Calculated properties

Task: estimate the r2SCAN molecular dynamics result for the recoil ejection of F from the surface of Si(100)-(2×1):Cl surface (one Cl per dimer atom) after substitution of F for Cl at 6.8 sites/nm² (individual trajectory of fluorine recoiling perpendicularly outward from the very top of the slab, initial kinetic energy 6.915 eV, 1 F–Si bond to the surface, 0 K, 1.18 nm² cell).
Answer: force pulling the F atom back toward the surface at 6.73 fs 4.15 eV/Å, force pulling the F atom back toward the surface at 14.89 fs 3.18 eV/Å, force pulling the F atom back toward the surface at 25.4 fs 1.98 eV/Å, force pulling the F atom back toward the surface at 36.56 fs 1.15 eV/Å, force pulling the F atom back toward the surface at 53.1 fs 0.51 eV/Å and force pulling the F atom back toward the surface at 72.29 fs 0.18 eV/Å